First-principles data

With r²SCAN+U, we obtain for tetragonal LiFeVO4 (P4_322) a shear modulus of 61 GPa and a Young's modulus of 162 GPa.
With DFT (r2SCAN), we obtain for tetragonal LuSc2WRu4 (P4/mmm) a shear modulus of 91 GPa and a Young's modulus of 233 GPa.